{"compound": "LiPbUCl6", "space_group": "No. 163", "method": "r²SCAN+U", "avg. Bader charge (Li) [e]": 0.92, "avg. Bader charge (Pb) [e]": 1.38, "avg. Bader charge (U) [e]": 2.15, "avg. Bader charge (Cl) [e]": -0.74}
{"compound": "KGd2NbO6", "space_group": "No. 12", "method": "DFT (r2SCAN)", "avg. Bader charge (K) [e]": 0.83, "avg. Bader charge (Gd) [e]": 2.18, "avg. Bader charge (Nb) [e]": 2.72, "avg. Bader charge (O) [e]": -1.32}